DFT results

## thermally activated (plasma-free) ALD of CoSi$_{2}$ on CoSi$_{2}$(111) with Si termination, half-cycles in the order Co$_{2}$(CO)$_{8}$, Si$_{2}$H$_{6}$, doses: 10 Pa for 2 s then 100 Pa for 10 s, with 5 s purges
a mean-field microkinetic model on RPBE//rev-vdW-DF2 (worse than guessing on published processes) results
remark: this model missed its lab check; growth from the precursor alone may be false; the model has no sink for the precursor's carbon, so any that stays limits growth; self-limited growth
net growth per cycle of cobalt at a deposition temperature of 300 °C: 0.32 atoms/nm²
net growth per cycle of silicon at a deposition temperature of 300 °C: 0.63 atoms/nm²